1. reaction 2 Ni(iPr-dad)2(g) + 3 Al(C2H5)3(g) → Ni2Al3(s) + 8 CH3CCH(g) + 9 C2H4(g) + 8 HCN(g) + 33/2 H2(g), iPr-dad: 1,4-diisopropyl-1,4-diazabutadiene: ωB97M(2) with measured sublimation enthalpies and rev-vdW-DF2's formation energy of the solid (remark: the same calculation in ωB97M-V missed its lab check) change in enthalpy on reaction, ΔH, at 298 K 31.58 eV
2. ZrSiO4 (I41/amd), N on O's site next to a vacancy of O, charge 0, spin 1/2, about Cs symmetry, nucleus: Zr with 7 O at 2.06 to 2.24 Å, 3.76 Å from the atom with the most spin: HSE (remark: this charge is never the stable one; the isotropic part is numerically unsure by about 3 MHz; the isotropic part lacks core polarization) ⁹¹Zr isotropic hyperfine coupling constant -23.1 MHz
3. ZnTe, vacancy on the Zn sublattice, net magnetization 1 μB (q = -1), 0 μB (q = -2): r²SCAN (remark: depends on the cell's size) generalised configuration coordinate offset ΔQ between the -1 and -2 charge states 1.67 amu^½ Å, largest shift in atomic position between the relaxed -1 and -2 charge states 0.07 Å
4. SiH2I2 adsorbed on Cl-precovered (9.2 nm⁻²) Si-terminated TaSi2(10-12), slab cell with a surface area of 1.53 nm²: r2SCAN+rVV10//rev-vdW-DF2 (remark: the same calculation in rev-vdW-DF2 missed its lab check on clean surfaces; the surface itself rearranges; the layer rearranges into a lower form than its reference; it may split as it lands; may include a further rebuilding of the surface; the layer is metastable) surface binding energy of the adsorbate, E_b (negative if bound) -0.37 eV
5. Ca and Hf co-doped wurtzite GaN (16.7% and 16.7% of cation sites, respectively), (0001) epitaxial film, biaxial strain of -2%, alloy modelled by one Ga32Ca8Hf8N48 SQS, spatially uniform P reversal passing through hexagonal BN-like layers: DFT-LDA (remark: not checked against measurements) energy barrier for polarization reversal 412.7 meV per formula unit, energy of the switched state referenced to the as-built state, dopants staying on the same sites -2.3 meV per formula unit, half the switched polarization along c 126.7 μC cm⁻²
6. diamond-cubic Ge (Fd-3m), C on Ge's site next to P on Ge's site, net spin 1 μB at charge 0 and 0 μB at charge -1: HSE (remark: the pair isn't bound at some charges; such energies were too low in their lab check) E_em for electron capture at q = 0 (vertical, if radiative) 0.08 eV, vertical defect-to-conduction-band transition energy, initial charge -1 0.34 eV, vertical emission energy for radiative hole capture at charge state -1 0.45 eV, vertical photoionization energy for hole emission from charge state 0 0.71 eV
7. near-interfacial V_O defect containing 2 added H atoms, a-HfO2 on a-InGa3Zn2O8, 0.7 angstroms inside the InGa3Zn2O8 (amorphous) from interface 1: r²SCAN (remark: one site in one model; one charge is only metastable; the passivant doesn't stay bonded at the defect; includes a wider rearrangement of the stack; the same calculation in HSE06 missed its lab check) +4/+3 trap level above the valence band edge of amorphous InGa3Zn2O8 2.89 eV
8. non-crystalline Ga2O3, Ga atom (bonded to 4 O; 3.65 Å from the defect) at an O vacancy with one H 2.1 Å away (charge -1; as H on metal; the missing O was bonded to 3 Ga; the metals nearest to the vacant site are Ga at 1.4 Å, Ga at 1.6 Å, Ga at 2.2 Å, Ga at 3.2 Å and Ga at 3.6 Å): r²SCAN (remark: such values missed their lab check; a learned potential made the glass; metals trap two of the electrons; the sign means little, as η is near 1) ⁷¹Ga quadrupole coupling constant (C_Q) 16.9 MHz, asymmetry η_Q of the quadrupole coupling tensor 0.92
9. the aqueous cleavage of the Si-O bond of Si(OH)3-OH by water (helped by NH4⁺), 3 further explicit waters, etchant at 1 mol/L, associative path: r2SCAN-D4/SMD//B3LYP-D4 (remark: this method missed its lab check; in ωB97M-V/SMD it lies below a neighboring minimum, so is no barrier from that side) ΔG_TS1 referenced to the separate reactants (Si–O bond making and H transfer, T = 25 °C) 73.4 kJ mol⁻¹, Gibbs free energy of TS2 (Si–O bond cleavage with H transfer) relative to the separated reactants at 25 °C 70.2 kJ mol⁻¹
10. cubic SrTiO3, Sr-site Ir: r2SCAN with HSE06 band edges (remark: a charge may not be stable; such peaks were too low in GaN) photoluminescence peak energy for radiative recombination of a conduction-band electron with the defect in charge state +2 1.16 eV
11. SiCl2F(ads) → SiCl2(ads) + F(ads) on HfSi(210) (Si termination, b < c < a setting): rev-vdW-DF2 (remark: this method missed its lab check) activation energy from the adsorbed reactant 0.58 eV
12. gas-phase dissociation of loosely bound ZrF4(AsH3)⁻ into loosely bound ZrF3(AsH3)⁻ + F: ωB97M-V//ωB97X-D3(BJ) (remark: not checked against measurements) 0 K dissociation energy 6.30 eV
13. the aqueous cleavage of the Si-O bond of Si(OH)F2-OSiH3 (a cluster model of SiO2) by OH⁻, 6 further explicit waters, etchant at 1 mol/L, associative path: ωB97M-V/SMD//B3LYP-D4 (remark: this method missed its lab check) electronic energy change on forming the reactant complex from the isolated reactants -103.4 kJ mol⁻¹, electronic energy of TS1 (Si–O bond formation) relative to the isolated reactants -68.3 kJ mol⁻¹, electronic energy of intermediate 1 (adduct) referenced to the infinitely separated reactants -67.2 kJ mol⁻¹, electronic energy of the second saddle point (3 H transferred) relative to the separated-reactant asymptote -44.8 kJ mol⁻¹, ΔE_elec of INT2 (adduct) vs. separated reactants -138.3 kJ mol⁻¹, ΔE_el of the Si–O bond-breaking transition state TS3 vs. separated reactants -70.2 kJ mol⁻¹
14. isolated Ta atom adsorbed at the B-type ledge of Hf(0001) (triangular microfacet geometry): transition-state theory on PBEsol (remark: the same calculation in r2SCAN+rVV10 missed its lab check on barriers; the search for paths was incomplete; the adatom is metastable, as it's lower once it enters or rearranges the surface; a saddle lies slightly off the traced path; the prefactor is assumed, and may be tenfold off; only a scale, as the barrier is under 3 kT) exchange rate per path for step descent at 25 °C 4.6e+11 s⁻¹, exchange rate per path for step descent at 100 °C 5.7e+11 s⁻¹, exchange rate per path for step descent at 250 °C 7.1e+11 s⁻¹, exchange rate per path for step descent at 400 °C 8.1e+11 s⁻¹
15. insertion reaction MoO2Cl2 + GeH2 → MoO2(GeH2Cl)Cl in the gas phase: ωB97X-D3(BJ) Mo Hirshfeld charge (product) 0.78 e, Ge Hirshfeld charge (product) 0.21 e
16. gaseous MoCl3F: ωB97M-V//ωB97X-D3(BJ) ground-state spin degeneracy 2S+1 3
17. In2O3 (Ia-3) with I on 4.17% of the O sites (1.9×10²¹ cm⁻³), periodic array of neutral dopants, at the undoped r2SCAN lattice, no spin-orbit coupling: HSE06 on r2SCAN geometries (remark: not checked against measurements) Fermi-surface band velocity as a fraction of the undoped band's, corrected for folding by the dopant superlattice 1.01, spectral weight of the unfolded band at the Fermi surface 88 %, I contribution to the band at the Fermi level 3.4 %, fraction of the band on the replaced host atom prior to doping, at the Fermi surface 2.0 %
18. V_PH complex close to the Al2O3/InP(001) (In-terminated) interface, 2.0 Å below interface 1 on the InP side, top Al2O3/cation-terminated InP(001) interface: HSE (remark: one site in one model; includes a wider rearrangement of the stack; not checked against measurements) dissociation energy to interstitial H 9.1 Å inside the InP, Fermi level at the bottom of the InP conduction band 1.51 eV
19. amorphous InGaZnO4 quenched at 270 K/ps, O atom (neighbours Ga at 1.78 Å (which has 4 O), Ga at 1.95 Å (5 O), Ga at 1.96 Å (5 O)), melt-quench model no. 7, without defects, 1 eV smearing, energy calibration from the experimental ZnO peak position: LAK with a full core hole on r2SCAN geometries (remark: such values missed their lab check; a learned potential made the glass) O K-edge XANES onset energy at σ = 0.25 Mb 532.44 eV, absorption-weighted mean photon energy ⟨E⟩ at the O K edge from 528 to 548 eV 538.80 eV, X-ray absorption peak energy E_p (O K edge, 1st of 4 peaks) 535.2 eV, energy of the 2nd of 4 peaks in the O K-edge XANES 537.8 eV, O K-edge photoabsorption peak location (no. 3 of 4) 540.2 eV, O K-edge XAS peak position (4th of 4 peaks) 544.0 eV
20. TiAl3 (I4/mmm), Br migration by the interstitial mechanism, at rest Br takes a site of Al and pushes that atom out, in the slowest direction, along [001]: r2SCAN + harmonic transition-state theory (remark: not checked against measurements; one saddle of the network is mostly a move of host atoms, with an assumed prefactor; most of the impurity would be trapped at vacancies, so a measured diffusivity would be lower) log₁₀[D(100 °C)/(m² s⁻¹)] -25.4, log₁₀[D(400 °C)/(m² s⁻¹)] -17.5, log₁₀[D(800 °C)/(m² s⁻¹)] -13.9, Arrhenius activation energy E_a of diffusion at 400 °C 1.30 eV, log₁₀[D₀/(m² s⁻¹)] at 400 °C -7.8
21. elementary step MoO2Cl2* → MoOCl2* + O* on the Si termination of Mo3Si(110) at 17.7 nm⁻² Mo precoverage, slab cell with a surface area of 1.35 nm²: r2SCAN+rVV10//rev-vdW-DF2 (remark: the same calculation in rev-vdW-DF2 missed its lab check on clean surfaces' barriers; the barrier may be far too high, as the path may not begin at the reactant's lowest pose; the clean surface's value is doubtful) transition-state destabilisation relative to the clean surface, both energies referenced to the gas (positive = less stable) -5.12 eV
22. ZnO, Zn-site Ni, net magnetization 3 μB (q = +1), 2 μB (q = 0): r²SCAN (remark: this method missed its lab check) E(0/+1) - E_VBM 0.55 eV, E_CBM - E(0/+1) 0.71 eV; vs expt.: ZnO (P63mc): defect level below the conduction band 0.036 eV (single crystal, for Ni, donor, Ni 7.0e17 cm-3, Hall effect vs temperature)
23. SiBr2N(CH3)2* dissociation into N(CH3)2* + SiBr2* on ScSi(010) with a mixed Sc/Si termination (c < a < b): optB88-vdW//rev-vdW-DF2 (remark: not checked against measurements) reaction energy for separately adsorbed reactants and products -0.56 eV
24. La-on-Si substitutional center near the interface of SiO2 with the polar basal planes of 4H-SiC, in 4H-SiC, 0.9 Å from C-face SiO2/4H-SiC(000-1) interface 2, site coordinated by 4 C: HSE (remark: one site in one model; a metastable level; includes a wider rearrangement of the stack; not converged with the cell's size; its depth differs with its charge) -2/-3 CTL referenced to the 4H-SiC VBM 1.20 eV, E_C − ε(-2/-3) of 4H-SiC 1.94 eV, -2/-3 trap level above the valence band edge of amorphous SiO2 3.56 eV, separation between the amorphous SiO2 conduction-band edge and the -2/-3 trap level, E_C − E_t 3.92 eV
25. free-standing Hf0.5Zr0.5O2 slab (parent phase: monoclinic P21/c, orientation: (-111), cation layers: 6), alternating Hf and Zr layers, bare, 1 Zn and 1 V_O per 44 Å² cell with Zn substituted for Hf, dopants in the second cation layer: r2SCAN+rVV10 (remark: not checked against measurements) ECN_av(Zn) 5.2, average Zn bond length 2.098 Å, mean net atomic charge of Zn from Bader analysis 1.38 e, minimum Zn–oxygen vacancy separation 2.16 Å, mean per-bond change in bond vector at large distances from the dopants 0.06 Å
26. hexagonal La2O3, pair made of La-site Y and an O self-interstitial, charge +2, at a 4-fold site of O, C1 symmetry, local vibrational mode: the highest of 2: r²SCAN (remark: its lab check passed, but had no case like this; the structure may be metastable in r2SCAN) harmonic vibrational wavenumber 919 cm^-1, harmonic wavenumber ν̃ of the doubly ¹⁸O-labelled defect (both ¹⁶O replaced) 893 cm^-1
27. TiO2 (I41/amd, No. 141), anatase structure, shear on the (011) plane along [100], all other stress components relaxed: r²SCAN interatomic distance of the most elongated Ti-O neighbor pair at 0% applied shear strain 1.986 Å, interatomic distance of the most elongated Ti-O neighbor pair at 1.4% applied shear strain 1.986 Å, interatomic distance of the most elongated Ti-O neighbor pair at 3.5% applied shear strain 1.986 Å, interatomic distance of the most elongated Ti-O neighbor pair at 7% applied shear strain 1.986 Å, interatomic distance of the most elongated Ti-O neighbor pair at 10.5% applied shear strain 1.988 Å, interatomic distance of the most elongated Ti-O neighbor pair at 12.2% applied shear strain 1.990 Å
28. indium adatom on free-standing single-layer 1T-SnSe2: rev-vdW-DF2 (remark: depends on the cell's size; not checked against measurements) neutral defect formation energy relative to bulk In -0.32 eV
29. amorphous In-Ga-O with In:Ga = 1:5, H atom (neighbours Ga at 1.66 Å (which has 3 O), Ga at 1.78 Å (4 O); nearest O at 2.60 and 2.62 Å) at an O vacancy holding one H (charge +1; as H on metal; the missing O was bonded to 3 Ga; nearest metals Ga at 1.7 Å, Ga at 2.1 Å, Ga at 2.2 Å, Ga at 3.4 Å and Ga at 3.6 Å): HSE06 on r2SCAN geometries (remark: such values missed their lab check, which had only other elements; a learned potential made the glass; the structure isn't a minimum in HSE06) electric quadrupole coupling constant C_Q of the ²H nucleus 0.081 MHz, asymmetry η_Q of the quadrupole coupling tensor 0.25
30. ZrO2(001) (monoclinic, hydroxylated, 7.5 bridging OH/nm²), band of the symmetric Zr-O stretch of OH bonded to Hf and two Zr (one mode per cell) at the reacting site after the step O-H* + HfCl4 → O-HfCl3* + HCl, 1.1 nm² per periodic cell: rev-vdW-DF2 (remark: such values missed their lab check in r2SCAN+rVV10; the product may have lower forms; less sure, as it couples to atoms that were held) ω_harm 399 cm^-1
31. F/AlN(0001) at θ = 0.75 F per surface Al, surface F atom (bonded to Al, and to Zn of the adsorbate; 0.1 Å below the adsorbate-free surface's top heavy atom) beside intact adsorbed ZnEt2, 1.00 nm⁻² coverage: r2SCAN+rVV10 (remark: the slab has an unscreened polarization field; at best metastable, as a reacted form is lower; a bond of the surface opens) bond distance R(F–Al) 1.72 Å, surface–adsorbate F–Zn bond length 2.08 Å
32. subsurface F_i below the stepped Rh(211) surface, 1.4 F atoms/nm², lowest-energy site within 2.15 Å below the surface: r2SCAN+rVV10 on rescaled rev-vdW-DF2 geometries (remark: the same calculation in rev-vdW-DF2 missed its lab check on pure metals; the slab may have a lower magnetic state; a host atom moved far off its site) fluorine incorporation energy for μ_F = E(HF) − ½ E(H2) (gas-phase references, negative if exothermic) 3.56 eV, energy referenced to fluorine adsorbed on the surface 4.26 eV